DFT results

Formula  Symmetry  System  Method  Remark  Net moment [μB/atom]  experiment
Cu2Co2AsSb  P4mm  +0.75% uniaxial strain along [110]  DFT-PBEsol  -  0.01  -
VTaO4  Cmmm  at 15 GPa  PW91  -  0.33  -
CrP2  P6/mmm, #191  -  DFT-PBEsol  not the ground state  0.68  -
Fe3Si  Pm-3n, #223  -  WC  -  1.59  Fe3Si (D0_3 (AlFe3 type), Fm-3m): saturation moment per atom 1.21 μB (6.5 K)
BaEuTi2O6  P4/mmm, #123  -  revTPSS  -  0.68  -
Mn2Co5Pt3  P3m1, #156  -  DFT-PBEsol  doubtful  0.22  -
Li2OsFeN6  R-3  at 16 GPa  optB86b-vdW  -  0.00  -
B2 MnZn  Pm-3m  +1.6% biaxial strain in the (001) plane  RPBE  -  0.00  -
GeCrTe3  -  sheet, strained +1.2% along both in-plane axes  hybrid DFT (HSE06)  -  0.60  -
SrMn2As2  P-3m1  -2% biaxial strain in the (0001) plane  DFT (LDA)  not the ground state  0.79  -
W3MoCrN5  P3m1, #156  ε_[0001] = -1%, uniaxial  DFT-PBEsol  doubtful  0.08  -
RbVCl3  P63/mmc  -  LDA (VWN)  -  0.48  -